Ca2Zn6Ge3 in P-62m by r2SCAN meta-GGA => unscreened Drude ħω_p 3.09 eV, lowest of the three principal unscreened plasma energies 2.19 eV, lowest bulk plasmon energy 13.53 eV, threshold photon energy ħω_ib for interband absorption 0.37 eV, absorptance averaged over the solar spectrum in the opaque limit 49 %, daylight transmittance of a 10 nm film 17 %
cesium copper sulfide (CsCuS) in Cmcm by r2SCAN+rVV10 shifted to the HSE06 gap => real part of the refractive index for E ∥ a at 589 nm 1.88, refractive index n$_b$ at 589 nm 2.09, n$_c$(589 nm) 2.46
calcium lutetium oxide (CaLu$_2$O$_4$) in Pnma by r2SCAN meta-GGA => mean net atomic charge of Ca from Bader analysis 1.58 e, mean net atomic charge of Lu from Bader analysis 2.15 e, mean net atomic charge of O from Bader analysis -1.47 e
strontium lanthanum rhodium oxide (SrLaRhO$_4$) in I4mm by r2SCAN meta-GGA => reflection dip wavelength λ$_{dip}$ 410 nm, reflectivity at the dip wavelength 16 %